DFT results

When KMn$_2$As$_2$ in No. 139 is calculated with LDA (remark: doubtful), the electronic density of states near the Fermi level (within about 0.4 eV) is 0.566 states/eV per atom. When a (11$\bar{2}$0)-cut slab of BiSb (about 9 Å thick, with As for the outermost Sb) is calculated with PBEsol, the ionization energy is 4.41 eV. When the (11-20) surface of MgCdSSe in P3m1 (8.3 Å film) is calculated with PBE0@PBE, the conduction band minimum below the vacuum level is 3.30 eV. When the $\mathrm{W_{Hf}}$ defect in CaHfAs$_2$ in No. 166 (under -0.5% of biaxial strain in the (0001) plane ({111} on the underlying cubic axes), 1 in 7) is calculated with PBEsol, the energy of substitution is 3.51 eV. We ran PBEsol on the $\mathrm{Va_{Cu}}^{0}$ defect in PtNiCuAl$_2$ in No. 156 (30-atom cell) and found that its mean outward displacement of first-shell atoms from the defect site is -0.049 angstrom and its maximum atomic displacement in the host lattice is 0.135 angstrom. When corundum-type Ti$_2$O$_3$(0001) surface in No. 167 (4.6 Å film) is calculated with PBE, the work function Φ is 3.28 eV. In the lab, Ti2O3 (R-3c) shows a work function of 3.9 eV (single crystal, (10-12) face, UHV cleaved). When Ni(111) surface (6.0 Å film) is calculated with PBE (remark: doubtful: it includes the strain energy of another functional's geometry), the surface formation energy is 1.92 J/m^2. Experimentally, Ni (Fm-3m) has a mean surface energy of 1.73 J/m². We ran revPBE on MnCoPdNi(110) surface in No. 25 (8.5 Å film) and found that its calculated band gap is 0.00 eV. We ran B3LYP on ScBiAl$_2$O$_6$ in No. 146 and found that its calculated band gap is 4.63 eV. We ran LDA on the $\mathrm{Ga_{Ge}}$ defect (site 1 of 2) in ScGe$_2$SbTe$_5$ in No. 156 (1 in 8) (remark: doubtful: it includes the strain energy of another functional's geometry) and found that its energy of substitution is -0.14 eV. We ran r2SCAN on the (001) surface of rock-salt ScN in Fm-3m (6.8 Å film) and found that its ionization energy is 3.66 eV. When TiVO$_4$ in No. 7 is calculated with PBEsol (remark: doubtful: it includes the strain energy of another functional's geometry), the ΔE$_f$ is -2.75 eV per atom. When ScCoSn(110) surface in No. 69 (9.1 Å film) is calculated with PBEsol, the mean nearest-neighbour distance is 2.518 angstrom, the extent of the slab's atomic coordinates along the surface normal is 8.562 angstrom and the smallest interatomic separation is 2.388 angstrom. We ran PBEsol on a neutral Al vacancy (site 2 of 4) in Ga4Al4P7As in P3m1 (48-atom cell) (remark: doubtful) and found that its total spin magnetic moment of the cell is 1 μ_B and its maximum local spin moment is 0.245 μ_B. When KYF$_4$(11$\bar{2}$0) surface in No. 166 (8.1 Å film) is calculated with PBE0, the conduction band minimum below the vacuum level is 0.58 eV. When Pb$_6$S$_5$Se in No. 10 is calculated with BLYP (remark: doubtful: it includes the strain energy of another functional's geometry), the ΔE$_f$ is -0.65 eV per atom.